Crystal, Symmetry, Method, ω_p [eV], Fermi-surface rms average of v_F [×10⁵ m/s], ρ_0λ product [×10⁻¹⁶ Ω m²], Minimum plasma frequency [eV], Maximum plasma energy ħω_p [eV], Best-axis ρλ [×10⁻¹⁶ Ω m²]
trigonal ordered Ba0.5Sr0.5AgZn, "P-3m1, No. 164", DFT-r2SCAN, 4.47, 6.11, 17.6, 2.89, 5.08, 14.3
monoclinic WRh2Pt2, "C2/m, No. 12", DFT-r2SCAN, 4.63, 3.38, 8.39, 4.23, 4.90, 7.54
monoclinic Ca3Sn4Te8, "C2/m, No. 12", r2SCAN+rVV10, 1.77, 4.33, 72.5, 1.54, 1.99, 59.0
orthorhombic Ca3PdPt2, "Cmmm, No. 65", DFT-r2SCAN, 3.77, 6.62, 25.2, 3.42, 4.04, 23.1
tetragonal HfTa2Ir9, "P4/mmm, No. 123", DFT-r2SCAN, 5.01, 5.84, 12.6, 4.61, 5.20, 11.8
orthorhombic CuAg2Zn3, "Cmmm, No. 65", DFT-r2SCAN, 7.67, 12.1, 10.6, 6.93, 8.31, 9.28
La3Rh2In3Ge, P-62m, DFT-r2SCAN, 2.79, 4.01, 27.9, 2.60, 3.13, 23.7
orthorhombic YHf3Ir2, "Pmc2_1, No. 26", DFT-r2SCAN, 2.44, 2.39, 21.9, 2.03, 2.98, 15.1
CaNiGeH, P4/nmm, DFT-r2SCAN, 4.32, 5.88, 15.6, 1.27, 5.22, 10.8
BaZn3Sb3, R-3, r2SCAN+rVV10, 2.39, 4.40, 42.9, 1.41, 2.75, 32.0
hexagonal Sc3IrPd2Sn3, "P-62m, No. 189", DFT-r2SCAN, 3.03, 4.36, 25.2, 1.31, 4.91, 10.4
rhombohedral Y8C3NSe4, "R-3m, No. 166", DFT-r2SCAN, 2.93, 6.45, 37.3, 2.60, 3.08, 34.5